silicon dangling bond (three oxygen neighbors) with added fluorine near the interface between SiO$_{2}$ and the polar faces of 4H-SiC, depth 4.6 Å from interface 1 into amorphous SiO$_{2}$, 4H-SiC Si face (0001); HSE06 hybrid DFT (remark: one site in one model; shallow levels aren't counted; a lower structure may be missing); stable charge state q for all Fermi levels in the 4H-SiC gap: 0.00 e